compound  space group  theory  density of states within about 0.4 eV of the Fermi level [states/eV per atom]
Ge1 Pt1 Rh1  #216  HSE  0.277